Simulation summary

At the r2SCAN level, an O atom in an interstitial position near the boundary between monoclinic HfO2(001) and amorphous SiO2 (2.1 Å into the monoclinic HfO2 from interface 1, bonded to 1 O at charge +2, bonded to 1 Hf + 2 Si at charge -2) (remark: one site in one model; shallow levels aren't counted; includes a wider rearrangement of the stack; the defect moves or rebonds away from this site; its depth differs with its charge) shows a most stable charge state for EF at the valence band maximum of monoclinic HfO2 of 2 e and a stable charge state for a Fermi level at the conduction band bottom of monoclinic HfO2 of -2 e.